Within HSE, γ-lithium iron dioxide is found to have a largest atomic magnetic moment of 4.00 μB, a spontaneous magnetization of 0.00 T and a magnetic energy difference ΔE = E_other − EFM (lowest-energy other order) of -153 meV per magnetic atom. Experiment gives LiFeO2 (I41/amd) an ordered moment of 4.5 μB (tetragonal, for Fe, 77 K).